Formula, Space group, Functional, Computed band gap [eV], experiment
LaHBrCl, No. 160, HSE06, 5.23, -
Y-Au-Cd compound YAu2Cd, No. 225, r2SCAN, 0.00, -
C18H6F10, P-1, HSE06, 2.34, -
RbIn(CO3)2, R-3, HSE06, 5.34, -
Zr7S12, P-1, HSE06, 0.00, -
C10H10Br4Cl2CuN2, C2/c, HSE06, 2.23, -
rubidium ruthenium iridium arsenide RbRuIrAs2, No. 119, HSE06, 0.00, -
lanthanum nickel osmium oxide La2NiOsO6, No. 148, HSE06, 1.73, -
palladium telluride Pd8Te, No. 139, r2SCAN, 0.00, -
potassium metaantimonate, No. 227, HSE06, 3.15, -
lithium cadmium chromium chloride Li2CdCrCl6, No. 1, r2SCAN+U, 1.58, -
barium silver sulfide BaAg8S5, No. 11, r2SCAN, 0.84, -
cesium lanthanum plutonium selenide Cs2LaPuSe4, No. 10, HSE06, 2.05, -
calcium copper scandium selenide CaCuScSe3, No. 11, r2SCAN, 0.58, -
bismuth gallium iridium oxide BiGa2IrO8, No. 65, HSE06, 1.69, -
radium strontium fluoride RaSr2F6, No. 139, r2SCAN, 6.64, -
yttrium thiophosphate, No. 12, HSE06, 2.62, -
silver bismuth copper fluoride AgBiCu2F8, No. 97, HSE06, 3.92, -
C5H5BF4KNO, Pbcm, HSE06, 4.98, -
Ni5Ga3Si2, Cmcm, r2SCAN, 0.00, -
SrY2Si3O10, P-1, GW (G0W0 from r2SCAN), 8.02, -
Sr-Mg-Ir-Zn compound SrMg2IrZn, No. 123, r2SCAN, 0.00, -
RbBa4F10, I4/mmm, HSE06, 0.00, -
defect-spinel aluminum sulfide, -, HSE06, 2.59, Al2S3 (P61): band gap = 4.1 eV